Calculated properties

tetragonal AlSrGeF (P4/nmm, no. 129)
functional: DFT-r2SCAN
κ-weighted median phonon MFP (r2SCAN, BTE, 300 K): 15.4 nm
fractional four-phonon contribution to the inverse lifetime of heat-carrying phonons at 300 K from Boltzmann transport theory at the r2SCAN level: 8.0 %
increase in κL from natural abundance to isotopically pure at 300 K in r2SCAN: 1.6 %

hexagonal GaCu₃ (P6₃/mmc, no. 194)
functional: phonons alone in r2SCAN, at 300 K
mean free path of conduction electrons at 300 K with the r2SCAN meta-GGA: 17.0 nm

ErNiSn4 (Cmmm), (150) surface, no spin
functional: DFT-r2SCAN
surface formation energy: 0.75 J/m^2

monoclinic In₂Li₂SiS₆ (Cc, no. 9)
functional: DFT-r2SCAN
formation energy per atom: -1.04 eV atom⁻¹

monoclinic AlCdAgTe₃ (Cm, no. 8)
functional: DFT-r2SCAN
crystal density: 5.41 g/cm³
energy relative to the most stable decomposition products: 20 meV atom⁻¹
atomization energy per atom: 2.85 eV atom⁻¹

trigonal Zn₂SrAs₂ (P3̄m1, no. 164)
functional: r2SCAN+rVV10
net magnetic moment μ: 0.00 μB/atom

orthorhombic Cd₃TeS₂ (Fdd2, no. 43)
functional: r2SCAN+rVV10
crystal density: 5.25 g/cm³
energy relative to the most stable decomposition products: 23 meV atom⁻¹
atomization energy per atom: 2.78 eV atom⁻¹

rhombohedral ordered Hf₀.₂₅Zr₀.₇₅N (R3̄m, no. 166)
functional: DFT-r2SCAN
bulk elastic modulus: 267 GPa

trigonal ZrS₂ (zirconium disulfide) (P3̄m1, no. 164)
functional: derived from AMSET without the carriers' screening of phonons (r2SCAN's bands fitted to HSE06's, with spin-orbit coupling), and from the phonons' Boltzmann equation (r2SCAN+rVV10)
n-type zT_max at 900 K with κ_lat extrapolated from 300 K: 0.423

orthorhombic MgFeAl₆Si₂O₁₈B₂ (Pmc2₁, no. 26)
functional: r2SCAN+U
bulk elastic modulus: 155 GPa

SnV2O6 (P42/mnm), temperature: 300
functional: DFT-r2SCAN
remark: without scattering by spins
max. principal κL (300 K, BTE, r2SCAN): 6.28 W/m·K
directionally averaged lattice thermal conductivity κl at 300 K for a monoisotopic composition (Peierls–Boltzmann equation, r2SCAN): 6.22 W/m·K
phononic thermal conductivity κph parallel to the crystallographic a axis at 300 K from the BTE at the r2SCAN level: 6.28 W/m·K
lattice thermal conductivity along the b axis at 300 K (BTE, r2SCAN): 6.28 W/m·K
lattice thermal conductivity along the c axis at 300 K (BTE, r2SCAN): 5.88 W/m·K

trigonal CdLi₂O₂ (P3̄m1, no. 164)
functional: DFT-r2SCAN
max. principal κL (300 K, BTE, r2SCAN): 7.22 W/m·K

triclinic Sn₃In₄O₁₂ (P1̄, no. 2)
functional: DFT-HSE06
theoretical band gap: 2.83 eV
experiment: Sn3In4O12 (phase not stated): optical gap 3.5 eV (film, 1e+21 carriers per cm³, 298 K, rough value, sputtered at room temperature, degenerate n-type, optical transmission)

Li4Ti5O12 (C2/c)
functional: r2SCAN+U
BTE-calculated LTC along the a axis at 300 K using r2SCAN+U: 3.55 W/m·K
lattice thermal conductivity along the b axis at 300 K (BTE, r2SCAN+U): 3.27 W/m·K
c-axis lattice thermal conductivity at 300 K from the Boltzmann transport equation with r2SCAN+U: 2.52 W/m·K
largest principal value of the r2SCAN+U BTE lattice thermal conductivity tensor at 300 K: 3.63 W/m·K
phonon mean free path at 50% cumulative lattice thermal conductivity at 300 K (BTE, r2SCAN+U): 14.0 nm
average κL at 300 K without isotope scattering (r2SCAN+U, phonon BTE): 3.15 W/m·K

chalcopyrite silver gallium telluride, temperature: 300
functional: Boltzmann equation in r2SCAN
lattice thermal conductivity (κxx + κyy + κzz)/3 at 300 K in r2SCAN: 1.72 W/m·K
lowest principal lattice thermal conductivity at 300 K from the phonon Boltzmann equation with r2SCAN force constants: 1.72 W/m·K
r2SCAN Boltzmann-transport lattice thermal conductivity anisotropy (highest/lowest direction) at 300 K: 1.00
average frequency-normalised phonon linewidth at 300 K (Boltzmann transport, r2SCAN): 3.10 %
fractional contribution of intermode tunnelling to κph at T = 300 K from the phonon Boltzmann equation in r2SCAN: 4.93 %
experiment: thermal conductivity 1 W/(m K) (chalcopyrite, 300 K)

trigonal HfRbSe₂ (P3̄m1, no. 164)
functional: r2SCAN+rVV10
bulk elastic modulus: 52 GPa

Sr2ZnGe2O7 (P-421m)
functional: an independent-particle absorption spectrum (r2SCAN, shifted to HSE06's gap)
theoretical optical absorption edge minus bandgap: 0.05 eV
Δn(589 nm): 0.036
RI at 589 nm: 1.73

thortveitite (scandium disilicate)
functional: HSE06 with independent particles, at 248 nm
birefringence Δn at 248 nm from the HSE06 band structure (for a photon energy below the direct gap): 0.076
index of refraction at λ = 248 nm (HSE06, if hν is below the direct bandgap): 1.87

CaPd2Ga (P63/mmc)
functional: DFT-r2SCAN
average volume per atom: 19.3 Å³ per atom

tetragonal RbGe (rubidium germanide) (I4₁/acd, no. 142)
functional: DFT-HSE06
theoretical smallest direct band-gap energy Eg,dir: 1.77 eV

tetragonal Hg₃AgY₄ (I4/mmm, no. 139)
functional: DFT-PBEsol
net magnetic moment μ: 0.00 μB/atom

BaCu3Ga2 (Cmcm)
functional: DFT-r2SCAN
net magnetic moment μ: 0.00 μB/atom

AgHg2AlSe4 (I-42m)
functional: AMSET without the carriers' screening of phonons (r2SCAN's bands fitted to HSE06's, with spin-orbit coupling)
n-type carrier mobility at 600 K computed with AMSET: 145 cm²/(V s)
peak n-type thermoelectric power factor S²σ at 600 K from AMSET: 3.0 μW/(cm K²)
Seebeck coefficient calculated with AMSET at 600 K and an electron concentration of 10¹⁹ cm⁻³: -126 μV/K
zT_max (n-type, 600 K, assumed κ_lat): 0.15
AMSET electron mobility along the second-best axis at 600 K: 147 cm²/(V s)
electron POP scattering rate at 600 K (undoped crystal): 102.7 per ps

monoclinic ScBiO₄ (P2/c, no. 13)
functional: derived from AMSET without the carriers' screening of phonons (r2SCAN's bands fitted to HSE06's, with spin-orbit coupling), and from the phonons' Boltzmann equation (r2SCAN+rVV10)
n-type zT_max at 900 K with κ_lat extrapolated from 300 K: 0.080